Simulation summary

- AlRh (C2/m), on the lattice of AlCu: DFT-r2SCAN mean distance to the nearest neighbour 2.434 Å, mean distance from the Rh site to its first shell of neighbours 2.580 Å
- Au3 Pb1 Sr1 (P4/nmm): SevenNet-0 (machine-learned potential) (remark: without LO-TO splitting) highest zone-center phonon frequency 157 cm-1
- Ge7C (P-43m), -0.8% biaxial strain in the (111) plane: GFN1-xTB (tight binding) density of states within about 0.2 eV of the Fermi level 0.092 states/eV per atom, energy relative to the unstrained cell 1.282 meV/atom, mean in-plane stress, positive in tension -1.222 GPa
- Al6PAs5 (R3): DFT-PBEsol mean electron effective mass 0.30 m_e
- Al1 I1 S1 (P21/m): r2SCAN+D3(BJ) shear modulus (Hill average) 9.65 GPa, Young's modulus (Hill average) 23.70 GPa, Poisson's ratio (Hill average) 0.228
- C8H28F10N4O2Ti2 (P21/c), at a pressure of 2.5 GPa: DFT-PBEsol (remark: not the ground state; without LO-TO splitting) highest zone-center phonon frequency 3361 cm-1
- ordered SnS1.5Se0.5 (P3m1): rev-vdW-DF2 mean electron effective mass 0.33 m_e
- La5As4P (R-3m): SevenNet-l3i5 (machine-learned potential) formation energy -1.6 eV/atom
- Sc2ZrPd (P4/mmm): DFT (LDA) formation energy -0.5 eV/atom
- Co2 Si2 U1 (Fmmm), biaxially strained by +1% in the (001) plane: DFT-PBEsol volume 14 Å³/atom
- Ag1 Co1 Nb4 W2 (R-3m): DFT-PBEsol volume 16 Å³/atom
- TaMoN (P4/nmm), at 6 GPa: DFT-PBEsol density of states within about 0.2 eV of the Fermi level 0.260 states/eV per atom
- Zr3PtPdNiAl3 (P-62c): DFT-HSE06 (remark: doubtful: it includes the strain energy of another functional's geometry) energy relative to the P-6 order -3.978 meV/atom
- ordered La3In0.75Al0.25 (P4/mmm): SG4 calculated band gap 0.0 eV
- Mn3Pt2Fe3 (R-3m), at 3 GPa: DFT-PBEsol (remark: not the ground state) change in volume -1.498 %
- IrSbTe (P21/c): DFT-r2SCAN density 10.52 g/cm³, mean distance to the nearest neighbour 2.638 Å, lattice constant a 6.698 Å, lattice constant b 6.439 Å, lattice constant c 6.687 Å, β of the conventional cell 104.8 °; vs measured: IrSbTe (pyrite type, P213): density 11.2 g/cm³ (298 K, ordered, X-ray density)
- C2 Ga2 Nb5 Ti1 (Amm2): DFT-r2SCAN formation energy -0.6 eV/atom
- PbSiCl6 (Fm-3m): GLLB-SC calculated smallest direct gap 4.220 eV
- Ca2 Nb2 O7 (C2/m), biaxially strained by +2% in the (001) plane: HSE06+BSE binding energy of the lowest direct exciton 1.688 eV, energy of the lowest bright exciton 4.301 eV, refractive index at 589 nm with excitons 1.973; vs measured: unstrained Ca2 Nb2 O7 (P21): refractive index 2.16 (single crystal, middle principal value)
- Ba1 Bi1 H1 Zn1 (P3m1): PET-OMat-S (machine-learned potential) elastic constant C44 24.76 GPa, Poisson's ratio (Hill average) 0.228, longitudinal speed of sound in a polycrystal 3.125 km/s, transverse speed of sound in a polycrystal 1.854 km/s, elastic Debye temperature 208.3 K
- NpGa3 (P4/mmm), +2.25% uniaxial strain along [110]: DFT (LDA) (remark: not the ground state) net magnetic moment 0.0 μB/atom
- CrCo3Te4 (P-43m): DFT-r2SCAN calculated band gap 0.0 eV
- Hg1 Li2 S3 Se1 Si1 (Cm): DFT-PBEsol lowest optical phonon at the zone centre (negative if imaginary) 46.61 cm⁻¹, mean electronic relative permittivity 6.025, long-wavelength refractive index (mean over directions) 2.455
- Mn1 Mo5 (Cmmm): DFT-HSE06 (remark: not the ground state) calculated band gap 0.0 eV